Simulation summary

With dielectric-dependent PBE0, we obtain for the interface between Dy0.9Zr0.1O1.55 and InSb (remark: a learned potential made the glass; this method failed its lab check; 4f levels left out) a calculated insulator bandgap Eg of 5.340 eV.

With dielectric-dependent PBE0, we obtain for the interface between Ti0.8B0.2O1.63N0.18 and ML WS2 (remark: a learned potential made the glass; this method failed its lab check) a calculated insulator bandgap Eg of 4.223 eV.

Calculations on amorphous Hf0.8Ga0.2O1.9 on GaN with dielectric-dependent PBE0 (remark: a learned potential made the glass) yield a calculated insulator bandgap Eg of 5.719 eV.

Calculations on amorphous La0.5Ti0.5O1.07N0.46 on monolayer MoS2 with dielectric-dependent PBE0 (remark: a learned potential made the glass; this method failed its lab check) yield a calculated insulator bandgap Eg of 3.818 eV.

With dielectric-dependent PBE0, we obtain for the interface between Zn0.6Al0.4O0.73N0.31 and 4H-SiC (remark: a learned potential made the glass) a calculated insulator bandgap Eg of 3.610 eV.

With dielectric-dependent PBE0, we obtain for the interface between Hf2In2O7 and GaN (remark: a learned potential made the glass) a calculated insulator bandgap Eg of 4.247 eV.

With dielectric-dependent PBE0, we obtain for the interface between Zr0.8La0.2O1.9 and ML WSe2 (remark: a learned potential made the glass; this method failed its lab check) a calculated insulator bandgap Eg of 5.708 eV.

Calculations on the interface between B0.6Nd0.4O1.5 and GaN with dielectric-dependent PBE0 (remark: a learned potential made the glass; 4f levels left out) yield a calculated insulator bandgap Eg of 7.136 eV.

With dielectric-dependent PBE0, we obtain for the interface between Si0.5Y0.5O1.5N0.17 and GaN (remark: a learned potential made the glass) a calculated insulator bandgap Eg of 6.504 eV.

Calculations on amorphous Ca2La2O5 on Si with dielectric-dependent PBE0 (remark: a learned potential made the glass; this method failed its lab check) yield a calculated insulator bandgap Eg of 5.055 eV.

Calculations on the interface between Ti0.6Si0.4O1.71N0.19 and 4H-SiC with dielectric-dependent PBE0 (remark: a learned potential made the glass) yield a calculated insulator bandgap Eg of 5.242 eV.

Calculations on the interface between La0.9Si0.1O1.55 and GaN with dielectric-dependent PBE0 (remark: a learned potential made the glass) yield a calculated insulator bandgap Eg of 5.438 eV.